First-principles data

RPBE on r2SCAN geometries run on AlTi in P4/mmm, #123, superlattice intrinsic stacking fault (SISF) on (111), translation vector 1/6[112̄], at a constant stress giving 3% contraction along the plane normal, with the work against it counted (remark: the same calculation in r2SCAN missed its lab check) finished: fault energy = 143 mJ/m²
HSE06 ΔSCF on r2SCAN geometries run on ZnGaInO₄ in P2/m, #10, substitutional Ti impurity at the Ga site, Ga and Zn ordered in rows, charge +1, atom: O with 1 Ti at 1.81 Å and 2 Zn at 2.00 Å, 1.8 Å from the defect (remark: such values missed their lab check) finished: core-level O 1s binding-energy shift (relative to the same site in the perfect crystal) = 0.48 eV, core-level O 1s binding-energy shift (relative to the mean over O's sites in the perfect crystal) = 0.55 eV